Within r²SCAN, interstitial C next to interstitial C in C (Fd-3m) (charge -1, C1 symmetry, local vibrational mode: the 5th highest of 9 found about its light atoms) is found to have a harmonic vibrational frequency shift on substituting ¹³C for both ¹²C atoms of the defect of -8.8 cm-1. Within r²SCAN, a nearest-neighbor C_S–Re_Mo pair in molybdenite (molybdenum disulphide) (P6₃/mmc) (2H polytype, at the measured lattice, charge +1, Cs symmetry, local vibrational mode: the 3rd highest of 3) is found to have a Δω_harm (¹²C→¹³C at defect C) of -20.5 cm-1. A nearest-neighbor N_O–v_Al pair in rhombohedral LAO (R3̄c) (charge +1, C1 symmetry, local vibrational mode: the 2nd highest of 2, an asymmetric O-N-O stretch) was studied in r²SCAN (remark: its lab check passed, but had no case like this), where its harmonic ¹⁴N → ¹⁵N isotope shift for the defect N atom equals -15.8 cm-1 and its ¹⁶O → ¹⁸O isotope shift of the harmonic frequency for an O atom 1.38 Å from the defect N atom equals -12.7 cm-1. A nearest-neighbor Si_Al–Oᵢ pair in corundum (aluminum oxide) (charge -1, C1 symmetry, local vibrational mode: the 2nd highest of 2, mostly of atoms other than the defect's Si and O) was studied in r²SCAN (remark: its lab check passed, but had no case like this), where its ²⁸Si→³⁰Si isotope shift of the harmonic frequency for the defect's Si atom equals -1.0 cm-1 and its harmonic isotopic shift on replacing a nearby ¹⁶O with ¹⁸O equals -23.6 cm-1. Within r²SCAN, a nearest-neighbor v_Te–Hᵢ pair in zinc-blende cadmium telluride (F4̄3m) (charge +1, C2v symmetry, local vibrational mode: the 2nd highest of 3, a bend or wag of H across its bonds to Cd and Cd) is found to have a deuterium isotopic shift Δν in the harmonic approximation (D substituted for the defect H) of -190.7 cm-1 and a ν(H)/ν(D) (harmonic, H → D at the defect) of 1.406. A nearest-neighbor Be_Al–C_N pair in w-aluminum nitride (charge +4, C1 symmetry, local vibrational mode: the 2nd highest of 3, shared by the defect's Be and C) was studied in r²SCAN, where its Δω_harm (¹²C→¹³C at defect C) equals -21.3 cm-1. Within r²SCAN, a nearest-neighbor B_Mg–N_O pair in magnesia (Fm3̄m) (charge -2, C4v symmetry, local vibrational mode: the only one, mainly a stretch of B-N) (remark: its lab check passed, but had no case like this) is found to have a harmonic ¹⁴N → ¹⁵N isotope shift for the defect N atom of -25.0 cm-1 and a ¹¹B→¹⁰B isotope shift of the harmonic frequency for the defect's B atom of 33.2 cm-1. Within r²SCAN, a defect pair of a Mg-on-Si substitution and a vanadium-on-Si substitution in 4H-silicon carbide (4H polytype, charge -2, C1 symmetry, local vibrational mode: the highest of 4, mostly of atoms other than the defect's Mg, in a phonon gap) (remark: its lab check passed, but had no case like this) is found to have a ²⁴Mg → ²⁶Mg isotope shift of the harmonic frequency (defect Mg atom substituted) of -0.7 cm-1.